When an O atom (bonded to 1 In and 3 Zn; 3.28 Å from the defect) at interstitial H (charge -1; as a hydroxyl; nearest metals Zn at 2.7 Å, In at 2.8 Å, Ga at 2.8 Å, In at 3.0 Å and Zn at 3.1 Å) in a-InGaZnO4 at a low density of 5.24 g/cm³ is calculated with DFT-r2SCAN (remark: such values missed their lab check; a learned potential made the glass; metals trap two of the electrons, and in HSE06 such forms are almost never as stable as charge +1; includes a lasting rearrangement of the glass), the ¹⁷O quadrupole coupling constant (C_Q) is 2.10 MHz and the ηQ is 0.70.